Simulation summary

According to PET-OMAD-S (machine-learned potential), AlGa11 (Cm) has a compression modulus of 49 GPa.

According to PET-OMat-S (machine-learned potential), Mg2ZnSTe2 (Imm2) has a compression modulus of 42 GPa.

According to PET-OMAD-S (machine-learned potential), Cs2NaRhCl6 (P-3m1, No. 164) has a compression modulus of 9 GPa.

According to PET-OMat-S (machine-learned potential), TiIrRhPb (I-4m2, No. 119) has a compression modulus of 174 GPa.

At the rVV10 level, Y3BiS4Se2 (Pm, No. 6) shows a compression modulus of 35 GPa.

At the DFT-PBEsol level, ScInAlN3 (P3m1, No. 156) shows a compression modulus of 213 GPa.

According to PET-OMat-S (machine-learned potential), NaLi2PBr6 (R-3, No. 148) has a compression modulus of 16 GPa.

According to DFT-PBEsol, V2Al (I4/mmm, No. 139) has a compression modulus of 160 GPa.